1. an antiparallel bilayer of PtSe2 in AbC CbA stacking, at +2% biaxial strain, sites lettered from the bottom, anions in capitals: rev-vdW-DF2 (remark: not checked against measurements; sensitive to the choice of valence shells) relative energy ΔE (reference: AbC AcB stacking) 147.02 meV per unit cell, distance from the top atomic plane of the lower layer to the bottom atomic plane of the upper layer 3.728 angstrom
2. an antiparallel bilayer of HfSe2 midway between AbC AcB and AbC BaC stacking, at -4% biaxial strain, sites lettered from the bottom, anions in capitals: optB86b-vdW (remark: not checked against measurements; rough, as the gap is nearly or fully closed; sensitive to the choice of valence shells) relative energy ΔE (reference: AbC AcB stacking) 11.91 meV per unit cell, distance from the top atomic plane of the lower layer to the bottom atomic plane of the upper layer 3.179 angstrom
3. SnSe2/SnSe2 bilayer in AbC CbA registry with the top layer rotated in plane by 180°, +4% equibiaxial strain, bottom-up stacking notation, uppercase anions: r²SCAN+rVV10 (remark: not checked against measurements) relative energy ΔE (reference: AbC AcB stacking) 111.53 meV per unit cell, distance from the top atomic plane of the lower layer to the bottom atomic plane of the upper layer 3.944 angstrom
4. anti-aligned HfS2 bilayer with a lateral offset midway between those of AbC AcB and AbC BaC stacking, -2% equibiaxial strain, bottom-up stacking notation, uppercase anions: rev-vdW-DF2 (remark: not checked against measurements; sensitive to the choice of valence shells) relative energy ΔE (reference: AbC AcB stacking) 11.22 meV per unit cell, distance from the top atomic plane of the lower layer to the bottom atomic plane of the upper layer 3.088 angstrom